Computed values

With optB88-vdW//rev-vdW-DF2, we obtain for the reaction CHC* → C2* + H* on Cu(111) (remark: not checked against measurements) a ΔEr (each adsorbed species calculated separately) of 0.57 eV. With r²SCAN+rVV10//rev-vdW-DF2, we obtain for the reaction Ni(iPr-dad)* → Ni(CH3CH(CH3)NCHCNCH(CH3)CH3)* + H* on Si-terminated NiSi2(111) (iPr-dad: 1,4-diisopropyl-1,4-diazabutadiene) (remark: this method puts whole depositions too far uphill) a ΔEr (each adsorbed species calculated separately) of 0.50 eV. With RPBE//r²SCAN+rVV10, we obtain for the etch step *Ti + *NH2 + HCl(g) → *Ti-Cl + NH3(g) (HCl turning NH2 into NH3; once the site has reacted with 2 HCl) on unpassivated TiN(100) surface (1.16 nm² surface cell) (remark: not checked against measurements) a ΔE (separated reactants → separated products) of -1.11 eV and a lowest reaction energy found among the sites, separated reactants to separated products of -1.41 eV. With rev-vdW-DF2, we obtain for Al(CH₃CH(CH₂)CH₃)2Cl* → Al(CH₃CH(CH₂)CH₃)2* + Cl* on the Al-terminated Al₃Ti(110) surface (remark: this method puts whole depositions too far uphill) a ΔEr (each adsorbed species calculated separately) of 0.10 eV. Calculations on the surface reaction WOCl₄* + H* ⟶ WOCl₃* + HCl* on the W(110) slab with r²SCAN+rVV10//rev-vdW-DF2 (remark: this method puts whole depositions too far uphill) yield a ΔEr (each adsorbed species calculated separately) of 1.36 eV. Calculations on the reaction AlH2(acac)* → AlH2* + acac* on Al-terminated θ-CuAl2(001) (acac: acetylacetonate) with r²SCAN+rVV10//rev-vdW-DF2 (remark: this method puts whole depositions too far uphill; the surface itself rearranges) yield a ΔEr (each adsorbed species calculated separately) of 0.31 eV. Calculations on the reaction O-H* + TiCl4 → O-TiCl3* + HCl at a full inhibitor layer of butanethiol (bound by BuSH + OH* → C4H9S* + H2O; 2.7 per nm²), less one molecule per cell, on amorphous TiO₂ surface bearing 4.1 OH groups per nm² (1.46 nm² supercell) with HSE06-D3(BJ)//r²SCAN+rVV10 (remark: not checked against measurements; one patch of a glass that a learned potential made) yield a reaction energy to the adsorbed products, relative to the separated reactants of -0.87 eV and a reaction energy between isolated reactants and isolated products of -0.73 eV. With HSE06-D3(BJ)//r²SCAN+rVV10, we obtain for the reaction F* + HfCl4 → Cl* + HfFCl3 on a-Si₃N₄ (F: 4.3 nm⁻², NH: 4.3 nm⁻²) (1.16 nm² supercell) (remark: not checked against measurements; its edge-sharing tetrahedra may be unusually reactive; one patch of a glass that a learned potential made; the slab has a lower form) a reaction energy to the adsorbed products, relative to the separated reactants of -0.80 eV, a reaction energy between isolated reactants and isolated products of 0.29 eV and a gaseous product desorption energy of 1.09 eV. With optB88-vdW//rev-vdW-DF2, we obtain for the dissociation of adsorbed CH₃CO into adsorbed CH₂CO and H on Co(0001) (remark: not checked against measurements) a ΔEr (each adsorbed species calculated separately) of 0.23 eV. Calculations on Rh(CH₃)(PF₃)₂* + H* → Rh(PF₃)₂* + CH₄* on RhAl(110) (Al/Rh termination) with r²SCAN+rVV10//rev-vdW-DF2 (remark: this method puts whole depositions too far uphill) yield a ΔEr (each adsorbed species calculated separately) of -0.67 eV. Calculations on the reaction Ru(EtCp)(NC4H4) → Ru(EtCp)* + NC4H4* (Ru(EtCp)(NC4H4) = (ethylcyclopentadienyl)(pyrrolyl)ruthenium) at a full inhibitor layer of (dimethylamino)trimethylsilane (bound by SiMe3(NMe2) → SiC5H14N* + ½ H2; 1.9 per nm²), less one molecule per cell, on clean Ru(0001) (1.57 nm² supercell) with optB88-vdW//r²SCAN+rVV10 (remark: not checked against measurements) yield a reaction energy to the adsorbed products, relative to the separated reactants of -2.41 eV. Calculations on the reaction CH3* + H* → CH4(g) (recombinative desorption) at the two atoms of one dimer (Ge-CH3 and Ge-H) on otherwise H-covered Si(001)-2×1 (2.36 nm² cell) with ωB97M-V//r²SCAN+rVV10 with a CCSD(T) cluster correction (remark: not checked against measurements) yield a ΔE_rxn (separated products) of 1.26 eV, a reaction energy ΔE before by-product desorption, products adsorbed of 1.07 eV and a ΔE_des of the gaseous product of 0.19 eV.